DFT results

Ag$_3$Au$_3$Pt$_2$ (space group Fmmm, no. 69) | EAM (force field) (remark: doubtful: the cell and its end members may not have kept one structure) | enthalpy of mixing ΔH$_{mix}$ from the Pm$\bar{3}$m end members PtAg$_3$ and PtAu$_3$: -26.86 meV/atom
BPt$_2$ (space group P6$_3$/mmc, no. 194), +3.38% shear, axes [0001] and [11$\bar{2}$0] | PBEsol (remark: without LO-TO splitting) | highest phonon wavenumber at q = 0 (without LO–TO splitting): 550 cm^-1
AuGe$_4$Ni$_4$PdRh$_2$ (space group I4mm, no. 107) | MACE-MPA-0 (machine-learned potential) | volume per atom: 13.8 Å³/atom
Sr2NiCuSb2 (space group P-6m2) | HSE06 (remark: without LO-TO splitting) | highest phonon wavenumber at q = 0 (without LO–TO splitting): 202 cm^-1
Nb2MoAu (space group Fm-3m) | PBEsol | volume per atom: 16.9 Å³/atom
Ge$_7$Si$_4$Sn (space group P1, no. 1) | GFN1-xTB (tight binding) | volume per atom: 23.9 Å³/atom
Ni2AgSb (space group Fm-3m) | BEEF-vdW | density of electronic states g(E) within roughly 0.2 eV on either side of the Fermi level: 0.646 states/eV per atom | average electron speed at the Fermi level: 4.922 10⁵ m/s | shear modulus (VRH average): 26.38 GPa | Hill-averaged Young's modulus: 73.60 GPa | elastic stiffness coefficient c$_{11}$: 133.6 GPa | elastic stiffness coefficient c$_{12}$: 108.9 GPa
As$_2$CdO$_6$Pb (space group R3, no. 146) | HSE06 | computed direct gap E$_g$,dir: 2.366 eV